[r²SCAN] BaMg3Au2 intermetallic [P6/mmm]: principal EFG component Vzz at the Au site = 18.1 ×10²¹ V/m², Au-site field-gradient asymmetry parameter = 0.03, absolute value of eQV_zz/h at the gold nucleus = 240 MHz, highest zero-field quadrupole resonance frequency of the Au nuclei = 120 MHz
[r²SCAN] Mg3PtIn [C2/m]: principal EFG component Vzz at the Pt site = 6.00 ×10²¹ V/m², Pt-site field-gradient asymmetry parameter = 0.25